Computed values

At the r2SCAN level, YRu2B2 (Fddd) shows a mean Bader basin volume (Y) of 15.0 Å³, a mean Bader basin volume (Ru) of 18.0 Å³ and a mean Bader basin volume (B) of 10.2 Å³.

According to r2SCAN, Hf3Ir2CuAl3 (P-62m) has a mean Bader basin volume (Hf) of 13.4 Å³, a mean Bader basin volume (Ir) of 28.5 Å³, a mean Bader basin volume (Cu) of 24.0 Å³ and a mean Bader basin volume (Al) of 9.7 Å³.

At the r2SCAN level, CaVGe3 (P63/mmc) shows a mean Bader basin volume (Ca) of 13.3 Å³, a mean Bader basin volume (V) of 11.4 Å³ and a mean Bader basin volume (Ge) of 22.8 Å³.

According to r2SCAN, LaZn2Al2 (P4/nmm) has a mean Bader basin volume (La) of 23.2 Å³, a mean Bader basin volume (Zn) of 23.1 Å³ and a mean Bader basin volume (Al) of 15.0 Å³.

At the r2SCAN+U level, thulium cobaltite (Pnma) shows a mean Bader basin volume (Tm) of 11.3 Å³, a mean Bader basin volume (Co) of 7.1 Å³ and a mean Bader basin volume (O) of 10.4 Å³.

According to r2SCAN+rVV10, Rb2TlIrCl6 (Pmmn) has a mean Bader basin volume (Rb) of 30.8 Å³, a mean Bader basin volume (Tl) of 27.7 Å³, a mean Bader basin volume (Ir) of 14.8 Å³ and a mean Bader basin volume (Cl) of 31.1 Å³.

According to r2SCAN, RbBS2O8 (P4/ncc) has a mean Bader basin volume (Rb) of 24.6 Å³, a mean Bader basin volume (B) of 1.2 Å³, a mean Bader basin volume (S) of 3.7 Å³ and a mean Bader basin volume (O) of 16.1 Å³.

According to r2SCAN+U+rVV10, MnSO4·5H2O (P-1) has a mean Bader basin volume (Mn) of 10.0 Å³, a mean Bader basin volume (H) of 1.8 Å³, a mean Bader basin volume (S) of 3.6 Å³ and a mean Bader basin volume (O) of 16.8 Å³.